Ba1 Mg1 O2(001) surface (space group Pnma), 6.0 Å film
functional: DFT-HSE06
remark: doubtful: it includes the strain energy of another functional's geometry
E_surf: 0.81 J m-2

Ce2 In1(112̄0) surface (space group P6₃/mmc), 5.4 Å film
functional: DFT-r2SCAN
remark: doubtful: it includes the strain energy of another functional's geometry
E_surf: 0.87 J m-2

Au1 Cr1 Pd3(110) surface (space group C2/c), 8.6 Å film
functional: MS1
remark: not the ground state; doubtful: it includes the strain energy of another functional's geometry
E_surf: 1.54 J m-2

hafnium(IV) oxide (HfO₂) (space group Pmn2₁), (010) face, 10.2 Å film
functional: MACE-MPA-0 (machine-learned potential)
E_surf: 0.63 J m-2